Simulation summary

The (100) surface plane of barium thioaluminate (BaAl2S4) [P4/nbm] (11.5 Å film) was studied in PBEsol, where its calculated electronic band gap equals 3.53 eV. Experimentally, bulk BaAl2S4 (cubic, Pa-3) has a band gap of 4.1 eV.
Within r²SCAN, Ba2Au4SiGeS4Se4 [P2] is found to have a calculated electronic band gap of 1.12 eV.
The (010) surface of Sr2Cu [C2/m] (8.6 Å film) was studied in HSE06, where its calculated electronic band gap equals 0.00 eV.
Within HSE06, the (11-20) surface plane of SrLaAg2Ge2 (strontium lanthanum silver germanide) [P-3m1] (6.8 Å film) is found to have a calculated electronic band gap of 0.00 eV.
Within HSE06+D3(BJ), Ge1 Te6 Ti1 [C2/m] is found to have a calculated electronic band gap of 0.55 eV.
Within HSE12, the (010) surface plane of FeCr2Se4 (iron chromium selenide) [C2/m] (7.2 Å film) (remark: doubtful) is found to have a calculated electronic band gap of 0.60 eV.
The (110) surface of MgZrNi2 [Fm-3m] (8.7 Å film) was studied in r²SCAN, where its calculated electronic band gap equals 0.00 eV.
RuPdAs (ruthenium palladium arsenide) [F-43m] was studied in r2SCAN+SOC, where its calculated electronic band gap equals 0.00 eV.